Simulation summary

When Ga₂Zn₃Se₆ (R3) (ε_[0001] = -1%, uniaxial) is calculated with DFT (PBEsol) (remark: doubtful), the average ε∞ is 7.577 and the static refractive index n(0) averaged over directions is 2.753.

We ran r2SCAN+D3(BJ) on Al₄GaP₅ (I4̄) (+0.5% biaxial strain parallel to (110)) and found that its average ε∞ is 7.714 and its static refractive index n(0) averaged over directions is 2.777.

We ran r2SCAN meta-GGA on ZrMgNa₂Se₄ (P2/m) (+0.5% biaxial strain parallel to (010)) (remark: doubtful) and found that its average ε∞ is 6.542 and its static refractive index n(0) averaged over directions is 2.558.

When MgCaH₂N₂ (Pnnm) is calculated with DFT (PBEsol), the average ε∞ is 5.037 and the static refractive index n(0) averaged over directions is 2.244.

When FrKBrCl (P2/m) is calculated with DFT (PBEsol), the average ε∞ is 2.639 and the static refractive index n(0) averaged over directions is 1.624.

When GaAlMg₂As₂O₂ (Pc) is calculated with DFT (PBEsol) (remark: doubtful), the average ε∞ is 8.249 and the static refractive index n(0) averaged over directions is 2.872.

When Sc₂Sr₃O₅Se (P4/mmm) is calculated with DFT (PBEsol), the average ε∞ is 4.851 and the static refractive index n(0) averaged over directions is 2.203.

We ran r2SCAN meta-GGA on SnRb₂Cl₄Br₂ (I4/mmm) and found that its average ε∞ is 2.881 and its static refractive index n(0) averaged over directions is 1.697.

When wurtsalt ZrZnN₂ (P3m1) is calculated with r2SCAN meta-GGA, the average ε∞ is 7.944, the static refractive index n(0) averaged over directions is 2.819 and the Δn (ne − no) is -0.289.

When InLaFr₂I₆ (Fm3̄m) is calculated with r2SCAN meta-GGA, the average ε∞ is 3.753, the static refractive index n(0) averaged over directions is 1.937 and the Δn (ne − no) is 0.000.

We ran DFT (PBEsol) on Zn₂SnTl₂Te₄ (C2/m) (remark: doubtful) and found that its average ε∞ is 16.24 and its static refractive index n(0) averaged over directions is 4.030.

When Ti₃HfSi₂C₆ (P3m1) is calculated with DFT (PBEsol) (remark: doubtful), the average ε∞ is 17.05, the average κL at room temperature is 37.02 W/m-K, the κ_lat ⊥ c at room temperature is 53.80 W/m-K, the lattice thermal conductivity κL along c at room temperature is 3.456 W/m-K, the mean κ_lat of the monoisotopic crystal at room temperature is 39.50 W/m-K and the static refractive index n(0) averaged over directions is 4.130.

When LuGaNb2O8 (Cm) is calculated with r2SCAN meta-GGA, the average ε∞ is 4.203 and the static refractive index n(0) averaged over directions is 2.050.

In experiments on unstrained ZnS (cubic, F-43m), the refractive index is 2.35 (at 633 nm, bulk). In experiments on unstrained ZnS (zincblende, F-43m), the electronic permittivity is 5. We ran AK13 on zinc-blende ZnS (F-43m) (+2.25% shear strain between [110] and [001]) and found that its average ε∞ is 4.801 and its static refractive index n(0) averaged over directions is 2.191.

We ran DFT (PBEsol) on Ca₃PI₃ (Pm) (lattice parameters set to Cd₃PI₃ values) (remark: doubtful) and found that its average ε∞ is 5.014 and its static refractive index n(0) averaged over directions is 2.239.

We ran AM05 on bismuth(III) phosphate (BiPO₄) (Cmcm) and found that its average ε∞ is 4.200 and its static refractive index n(0) averaged over directions is 2.049.

We ran r2SCAN+D3(BJ)-ATM on YLa₂C₃O₉F₃ (Amm2) and found that its average ε∞ is 3.104 and its static refractive index n(0) averaged over directions is 1.762.

When Lu₄Se₅S (P1̄) is calculated with DFT (PBEsol) (remark: doubtful), the average ε∞ is 8.242 and the static refractive index n(0) averaged over directions is 2.871.

When CsNbCl6 (R-3) (at 8 GPa) is calculated with AM05, the average ε∞ is 4.941, the static refractive index n(0) averaged over directions is 2.223 and the Δn (ne − no) is -0.002.

When C2BrNO (P-1) is calculated with SG4, the average ε∞ is 2.398 and the static refractive index n(0) averaged over directions is 1.548.

When Ca₃Na₃AsSb₂ (P6̄2m) is calculated with DFT (PBEsol) (remark: doubtful), the average ε∞ is 9.741 and the static refractive index n(0) averaged over directions is 3.121.

When Zn₄MgSeTe₄ (Imm2) (ε_[001] = -2.4%, uniaxial) is calculated with DFT (PBEsol) (remark: doubtful), the average ε∞ is 8.042 and the static refractive index n(0) averaged over directions is 2.836.

When BaSrSn2N4 (I-4) (+1% uniaxial strain along [110]) is calculated with DFT (PBEsol) (remark: doubtful), the average ε∞ is 6.823 and the static refractive index n(0) averaged over directions is 2.612.

When rock-salt magnesium telluride is calculated with DFT (PBEsol), the average ε∞ is 9.108, the average κL at room temperature is 5.467 W/m-K, the mean κ_lat of the monoisotopic crystal at room temperature is 5.577 W/m-K, the static refractive index n(0) averaged over directions is 3.018 and the Δn (ne − no) is 0.000.

When silver zinc tin sulfide (Ag₂ZnSnS₄) (Pc) is calculated with r2SCAN+D3(BJ)-ATM (remark: doubtful), the average ε∞ is 6.554 and the static refractive index n(0) averaged over directions is 2.560.

We ran r2SCAN+D3(BJ) on MgIn2Se2S2 (P1) and found that its average ε∞ is 5.339 and its static refractive index n(0) averaged over directions is 2.311.

We ran r2SCAN meta-GGA on LaLu3S4F4 (Imm2) and found that its average ε∞ is 5.340 and its static refractive index n(0) averaged over directions is 2.311.

When InNaCs₂Cl₄ (P2/m) is calculated with r2SCAN meta-GGA, the average ε∞ is 2.869 and the static refractive index n(0) averaged over directions is 1.694.

We ran DFT (PBEsol) on SrBaLi₂Sb₂ (P3̄m1) (remark: doubtful) and found that its average ε∞ is 10.74 and its static refractive index n(0) averaged over directions is 3.277.

When AlGaS₂Se (Cm) (+0.5% biaxial strain parallel to (100)) is calculated with r2SCAN+D3(BJ)-ATM, the average ε∞ is 5.255 and the static refractive index n(0) averaged over directions is 2.292.

When Ga₂Ca₂O₅ (Fmmm) is calculated with DFT (PBEsol), the average ε∞ is 3.944 and the static refractive index n(0) averaged over directions is 1.986.

We ran DFT-LDA on orthorhombic AgCNS (Pnnm) and found that its average ε∞ is 4.042 and its static refractive index n(0) averaged over directions is 2.010.